Calculated properties

## orthorhombic calcium peroxide in Cmcm
DD-r2SCANH results
computed band gap E$_{g}$: 6.6 eV

## tetragonal BaCuLaO$_{4}$ in I4mm
PBEsol results
average DOS within approximately ±0.2 eV of the Fermi level: 0.263 states/eV per atom
arithmetic mean of the Voigt and Reuss shear moduli: 57.81 GPa
VRH Young's modulus: 151.7 GPa
c$_{11}$: 225.3 GPa
c$_{12}$: 74.40 GPa
c$_{13}$: 108.8 GPa

## BeZnCd2SeTe3 in Amm2
HSE06 results
highest phonon frequency at q = 0 for the cell used in the calculation: 445.2 1/cm
excess enthalpy over a mechanical mixture of Amm2 Be$_{2}$Cd$_{2}$SeTe$_{3}$ and Amm2 Zn$_{2}$Cd$_{2}$SeTe$_{3}$: -9.511 meV per atom

## tetragonal HgPbS$_{2}$ in P$\bar{4}$m2, external pressure of 0.5 GPa
r2SCAN results
remark: without LO-TO splitting
top zone-centre optical mode: 255 1/cm